[MACE-MPA-0 (machine-learned potential)] W3MnCo4P4 (Pm): lowest Γ-point phonon frequency excluding acoustic modes (imaginary reported as negative) = 93.10 cm^-1
[SevenNet-0 (machine-learned potential)] Ir₂NiCoAl₄ (Cmmm, #65): lowest Γ-point phonon frequency excluding acoustic modes (imaginary reported as negative) = 76.72 cm^-1
[GFN1-xTB (tight binding)] InN (F-43m), +2% uniaxial strain along [111]: lowest Γ-point phonon frequency excluding acoustic modes (imaginary reported as negative) = 418.2 cm^-1
[r²SCAN+SOC] Sc3GaN4 (Cmmm): lowest Γ-point phonon frequency excluding acoustic modes (imaginary reported as negative) = 90.40 cm^-1
[PBE+D3(BJ)] Sn₂GeSi (P4̄m2, #115), -0.5% biaxial strain in the (001) plane: lowest Γ-point phonon frequency excluding acoustic modes (imaginary reported as negative) = 52.43 cm^-1
[MACE-MPA-0 (machine-learned potential)] rutile NiF₂, +1.6% biaxial strain in the (001) plane: lowest Γ-point phonon frequency excluding acoustic modes (imaginary reported as negative) = 72.01 cm^-1
[optB88-vdW] NbAs (I4₁md, #109): lowest Γ-point phonon frequency excluding acoustic modes (imaginary reported as negative) = 144.0 cm^-1
[DFT (PBEsol)] NbTe₄ (P4/mcc, #124): lowest Γ-point phonon frequency excluding acoustic modes (imaginary reported as negative) = 37.04 cm^-1
[PET-OMat-S (machine-learned potential)] K₃NaHg₈ (P3m1, #156): lowest Γ-point phonon frequency excluding acoustic modes (imaginary reported as negative) = 18.12 cm^-1
[MACE-MPA-0 (machine-learned potential)] WC-type ZrTe, +1.5% biaxial strain in the (0001) plane: lowest Γ-point phonon frequency excluding acoustic modes (imaginary reported as negative) = 169.2 cm^-1
[DFT (PBEsol)] In₂GaP₃ (Imm2, #44), on the lattice of In2GaAs3: lowest Γ-point phonon frequency excluding acoustic modes (imaginary reported as negative) = 70.20 cm^-1
[rVV10] MgAg₂ (Fd3̄m, #227): lowest Γ-point phonon frequency excluding acoustic modes (imaginary reported as negative) = -37.16 cm^-1